First-principles data

When single Al adatom on a free-standing pristine 1H-MoS2 monolayer (where it lands) is calculated with r2SCAN+rVV10 (remark: the spin state depends on the k-mesh), the local magnetic moment on the Al atom from Hirshfeld partitioning is 0.00 μB and the net spin magnetization is 1 μB. We ran r2SCAN+rVV10 on Al single atom on pristine 1T-phase HfS2 monolayer, free-standing (where it lands) (remark: the spin state depends on the k-mesh) and found that its local magnetic moment on the Al atom from Hirshfeld partitioning is 0.00 μB and its net spin magnetization is 1 μB. We ran r2SCAN+rVV10 on single Al atom on Se-deficient freestanding monolayer 1T-HfSe2, with a closest pair of Se atoms removed from the top and bottom surfaces (where it lands) (remark: the spin state depends on the k-mesh) and found that its local magnetic moment on the Al atom from Hirshfeld partitioning is 0.03 μB and its net spin magnetization is 3 μB. We ran r2SCAN+rVV10 on single Al adatom on a free-standing pristine 1H-WSe2 monolayer (where it lands) (remark: the spin state depends on the k-mesh) and found that its local magnetic moment on the Al atom from Hirshfeld partitioning is 0.00 μB and its net spin magnetization is 1 μB.